## Ir2SnSb4Te (Pnnm), temperature: 900, doping: 20
DFT (r2SCAN) results
complexity factor with 10²⁰ electrons per cm³ at 900 K: 1.0
ratio of the best axis's peak power factor with electrons at 900 K to the worst axis's at that doping: 1.4
complexity factor with 10²⁰ holes per cm³ at 900 K: 0.4
ratio of the best axis's peak power factor with holes at 900 K to the worst axis's at that doping: 1.2
two-signed Seebeck coefficient at 900 K: -129 μV/K

## Sr4Ti3Nb2O15 (R-3m)
DFT (r2SCAN) results
energy of formation: -3.31 eV per atom

## BP3O6N2 (C2)
DFT (r2SCAN) results
energy of formation: -1.87 eV per atom

## DyErNi3P3O (P4/nmm)
DFT (r2SCAN) results
volume: 14.1 Å³ per atom

## BaPbHf2Ge3O12 (P212121)
DFT (r2SCAN) results
volume: 15.0 Å³ per atom

## TaW3C4 (P-6m2), (21-30) slab
DFT (r2SCAN) results
surface energy: 3.65 J/m²

## Th4GeTeSe2 (P4/mmm)
r2SCAN+rVV10 results
shear modulus: 35 GPa
Young's modulus: 93 GPa

## Li3GaGe2 (Cmcm)
DFT (r2SCAN) results
ratio of the second-greatest to the greatest of the three principal plasma energies: 0.39
share of sunlight that a flat surface absorbs: 39 %
transmittance of daylight through a film 10 nm thick: 37 %
plasmonic quality −ε1/ε2 at 633 nm: 0.00
reflectance at 633 nm: 58 %
contrast of the reflectance between polarisations at 633 nm: 60 points

## NaW2SbO8 (P1)
DFT (r2SCAN) results
energy of formation: -2.10 eV per atom

## NaAg3Bi2Ni4V6O24 (C2/c), temperature: 300
r2SCAN+U results
share of the heat-carrying phonons' scattering that is by four-phonon collisions at 300 K by the Boltzmann equation in r2SCAN+U: 17.9 %
free path beyond which half of the heat is carried at 300 K by the Boltzmann equation in r2SCAN+U: 3.0 nm

## TlAg2RhO4 (P-31m)
hybrid DFT (HSE06) results
calculated band gap: 1.30 eV

## NaAlTe2 (I-42d), (211) surface
r2SCAN+rVV10 results
surface energy: 0.45 J/m²

## LiZr3N4 (Pm-3m)
DFT (r2SCAN) results
bulk modulus: 241 GPa

## SiTeS (I212121), (110) surface
r2SCAN+rVV10 results
surface energy: 0.58 J/m²

## Tm2GaSi3 (Imm2)
DFT (r2SCAN) results
remark: 4f moments left out
net moment: 0.00 μB per atom

## Cu2BeSiSe4 (I-4)
hybrid DFT (HSE06) results
calculated band gap: 2.37 eV

## Ca3SbBO3 (P63/mmc)
DFT (r2SCAN) results
volume: 18.2 Å³ per atom

## CdTi2O5 (Cmcm)
r2SCAN, of the electrons alone, at long wavelengths results
birefringence: 0.076
refractive index: 2.264

## ScHfN2 (R-3m), spin-orbit: if heavy
the Boltzmann equation for a metal (on r2SCAN's electron-phonon coupling, with PBEsol's spin-orbit correction) results
phonon-limited resistivity at 300 K in r2SCAN, with any correction for spin-orbit coupling: 11.17 μΩ cm
phonon-limited resistivity at 300 K along the best direction in r2SCAN, with any correction for spin-orbit coupling: 11.06 μΩ cm
ratio of the highest to the lowest resistivity by direction in r2SCAN, with any correction for spin-orbit coupling: 1.01
mean free path of electrons at 300 K in r2SCAN, with any correction for spin-orbit coupling: 9.7 nm
Drude lifetime of the electrons at 300 K in r2SCAN, with any correction for spin-orbit coupling: 9.6 fs
resistivity at 300 K of a square wire 8 nm wide in r2SCAN, with any correction for spin-orbit coupling: 25.1 μΩ cm

## AgAl3As2Se2 (P-4m2)
DFT (r2SCAN) results
volume: 23.7 Å³ per atom

## SrSc2O4 (Cmcm)
DFT (r2SCAN) results
density: 4.56 g/cm³
energy above competing phases: 32 meV/atom
cohesive energy: 6.65 eV/atom
experiment: SrSc2O4 (Pnma): density 4.59 g/cm³

## Ti3Mo2Ge3 (P63/mcm)
DFT (r2SCAN) results
density: 7.25 g/cm³
energy above competing phases: 36 meV/atom
cohesive energy: 5.14 eV/atom
states at Fermi level: 0.57 per eV per atom

## Ta3Re (Immm)
DFT (r2SCAN) results
bulk modulus: 245 GPa

## Ge3SiO8 (P32)
hybrid DFT (HSE06) results
calculated band gap: 5.74 eV

## Be2Si2C3 (P42/nmc)
G0W0 from r2SCAN, with spin-orbit coupling where it matters, averaged at 300 K, over all directions results
mean hole mass by G0W0: 1.00 mₑ

## K2Se2 (P-62m)
hybrid DFT (HSE06) results
calculated least direct gap: 2.23 eV
calculated band gap with spin-orbit coupling: 1.55 eV

## Ag2HgCl4 (Cmmm)
r2SCAN+rVV10 results
energy of formation: -0.73 eV per atom

## Y2TiNb3N8 (Cm), (001) slab
DFT (r2SCAN) results
surface energy: 1.55 J/m²

## kagome CsTi3Bi5
r2SCAN+rVV10 results
shear modulus: 18 GPa
Young's modulus: 44 GPa

## Bi2NiMnO6 (P21/c), u: 7.0, double counting: following, bands: pbesol, kelvin: 600, wavelength: 633
PBEsol+DMFT at 600 K with U = 7 eV and no U on the anions, paramagnetic, at long wavelengths results
long-wave refractive index by DMFT: 2.92

## AgAu2NbTe4 (P-42m)
r2SCAN+rVV10 results
net moment: 0.00 μB per atom

## In8Pb2Bi (C2/m)
DFT (r2SCAN) results
energy of formation: 0.03 eV per atom